DFT-r2SCAN run on Ga2InBAs4 (space group Pm), +3.6% biaxial strain in the (001) plane finished: longest center-to-vertex distance in the B coordination polyhedron = 2.355 angstrom, strain perpendicular to the (001) plane = -1.850 %
DFT-PBE run on potassium bismuth hafnium oxide KBiHf2O6 (space group Pmm2, No. 25), uniaxial strain ε = -1.5% along [100] finished: electron effective mass m* = 1.25 m₀
DFT (LDA) run on titanium vanadium chromium carbide Ti4VCrC4 (space group C2/m, No. 12), -2.4% equibiaxial strain in (001) finished: cell volume per atom = 10.2 Å³ per atom
MACE-MPA-0 (machine-learned potential) run on AgCoO2 (space group P63mc) finished: ΔE relative to R-3m = 5.42 meV per atom
PET-MAD-S 1.6 (machine-learned potential) run on copper thallium tin phosphide CuTlSn2P4 (space group I-4, No. 82) finished: cell volume per atom = 23.8 Å³ per atom
PET-OMat-S (machine-learned potential) run on intermetallic LaZrCoAu (space group Amm2, No. 38) finished: lowest Γ-point phonon frequency excluding acoustic modes (imaginary reported as negative) = 34.87 1/cm
DFT-PBEsol run on CuInW2O8 (space group C2/c), +2.25% shear strain between [001] and [010] finished: average nearest-neighbour interatomic distance = 1.899 angstrom, shortest O–X distance (X in the first shell) = 1.816 angstrom, longest center-to-vertex distance in the O coordination polyhedron = 2.251 angstrom
DFT (LDA) run on HfZr2C2N (space group P3m1, No. 156) (remark: doubtful: it includes the strain energy of another functional's geometry) finished: formation energy = -1.41 eV atom⁻¹
DFT-PBEsol run on tantalum niobium tungsten oxide TaNb2WO8 (space group Cmm2, No. 35) finished: average DOS within approximately ±0.4 eV of the Fermi level = 0.411 states/eV per atom
DFT-PBE run on strontium titanium ruthenium oxide Sr2TiRuO6 (space group P4/mmm, No. 123), +0.75% equibiaxial strain in (001) finished: strain perpendicular to the (001) plane = -0.416 %
DFT-PBEsol run on ScCu2GaO4 (space group P-3m1), +1.6% uniaxial strain along [0001] finished: static εr = 12.2
SCAN run on iron tungsten antimonide Fe3WSb4 (space group P2/m, No. 10) (remark: doubtful: it includes the strain energy of another functional's geometry) finished: formation energy = 0.25 eV atom⁻¹
PW91 run on cadmium platinum arsenide CdPtAs2 (space group R3m, No. 160) finished: average DOS within approximately ±0.2 eV of the Fermi level = 0.557 states/eV per atom, average electron speed at the Fermi level = 5.705 10⁵ m/s
rev-vdW-DF2 run on PbSnCS (space group R3m) finished: a-axis lattice constant = 3.671 angstrom, lattice constant c = 24.98 angstrom, ρ_calc = 6.321 g/cc, average nearest-neighbour interatomic distance = 2.413 angstrom
DFT-PBE run on SnSe (tin monoselenide), freestanding sheet, biaxially strained in plane by -0.75% finished: electron affinity (EA) = 3.42 eV
PW91 run on scandium aluminum nitride ScAlN2 (space group R-3m, No. 166) finished: cell volume per atom = 9.9 Å³ per atom